Calculated properties

1. orthorhombic Ni₃Cu₃Sn₂ (Pmmm, #47): r2SCAN bulk modulus 158 GPa
2. CrAuPd6 (P4/mmm): PBEsol (remark: not the ground state) bulk modulus 194 GPa
3. cubic Ba₄Al₆O₁₂Te (I4̄3m, #217): r2SCAN bulk modulus 91 GPa
4. orthorhombic Mg₂HgZnSeTe₃ (Amm2, #38): PET-OMat-S (machine-learned potential) bulk modulus 38 GPa
5. orthorhombic Au₃Cu (Pmmn, #59): PBEsol bulk modulus 172 GPa
6. cubic PdSi (Pm3̄m, #221), at 3 GPa: PET-MAD-S 1.6 (machine-learned potential) bulk modulus 176 GPa
7. trigonal TiVMo₂N₄ (P3m1, #156): PET-MAD-S 1.6 (machine-learned potential) bulk modulus 291 GPa
8. tetragonal Ta₅Cr₃ (P4/mmm, #123): PBEsol bulk modulus 226 GPa